DFT results

DFT (r2SCAN) run on tetragonal AgMnPd2 (I4/mmm) finished: unscreened Drude plasma energy = 5.23 eV, lowest of the three principal unscreened plasma energies = 5.16 eV, lowest bulk plasmon energy = 7.81 eV, plasmonic quality factor −ε1/ε2 at 633 nm = 0.05, solar absorptance αs (opaque) = 39 %, luminous transmittance of a 10 nm thick film = 17 %
DFT (r2SCAN) run on PaCo5P2 (Immm) finished: unscreened Drude plasma energy = 2.29 eV, lowest of the three principal unscreened plasma energies = 2.06 eV, lowest bulk plasmon energy = 18.48 eV, solar absorptance αs (opaque) = 42 %, luminous transmittance of a 10 nm thick film = 15 %, hyperbolic bandwidth = 0.00 eV
DFT (r2SCAN) run on orthorhombic Ca2Ni5Si4 (Fmmm) finished: unscreened Drude plasma energy = 3.58 eV, lowest of the three principal unscreened plasma energies = 3.10 eV, lowest bulk plasmon energy = 16.82 eV, plasmonic quality factor −ε1/ε2 at 633 nm = 0.20, solar absorptance αs (opaque) = 45 %, luminous transmittance of a 10 nm thick film = 40 %
DFT (r2SCAN) run on orthorhombic PS4Sc5 (Immm) finished: unscreened Drude plasma energy = 5.75 eV, lowest of the three principal unscreened plasma energies = 5.58 eV, lowest bulk plasmon energy = 2.26 eV, above-plasmon transparency window width = 0.00 eV, plasmonic quality factor −ε1/ε2 at 633 nm = 1.1, solar absorptance αs (opaque) = 38 %
DFT (r2SCAN) run on orthorhombic IrNbTa6 (Cmmm) finished: unscreened Drude plasma energy = 5.69 eV, lowest of the three principal unscreened plasma energies = 5.10 eV, lowest bulk plasmon energy = 22.61 eV, plasmonic quality factor −ε1/ε2 at 633 nm = 0.25, solar absorptance αs (opaque) = 34 %, luminous transmittance of a 10 nm thick film = 18 %
DFT (r2SCAN) run on orthorhombic Au6CuPd5 (Immm) finished: unscreened Drude plasma energy = 5.79 eV, lowest of the three principal unscreened plasma energies = 5.48 eV, lowest bulk plasmon energy = 22.76 eV, plasmonic quality factor −ε1/ε2 at 633 nm = 0.44, solar absorptance αs (opaque) = 35 %, luminous transmittance of a 10 nm thick film = 30 %
DFT (r2SCAN) run on tetragonal Ge2NiPdY (I-4m2) finished: unscreened Drude plasma energy = 5.08 eV, lowest of the three principal unscreened plasma energies = 4.40 eV, lowest bulk plasmon energy = 15.03 eV, solar absorptance αs (opaque) = 43 %, luminous transmittance of a 10 nm thick film = 38 %, hyperbolic bandwidth = 0.00 eV
DFT (r2SCAN) run on hexagonal AuCu6Ge (P-6m2) finished: unscreened Drude plasma energy = 5.98 eV, lowest of the three principal unscreened plasma energies = 5.46 eV, lowest bulk plasmon energy = 12.64 eV, plasmonic quality factor −ε1/ε2 at 633 nm = 1.2, solar absorptance αs (opaque) = 24 %, luminous transmittance of a 10 nm thick film = 29 %